Crystal, Space group, Theory, Formation enthalpy [eV per atom]
Sn₇TeBr₁₂, "R3̄, rhombohedral", r2SCAN+rVV10, -0.71
ULa₂Ba₃P₆, "C2/m, monoclinic", r2SCAN+rVV10, -1.40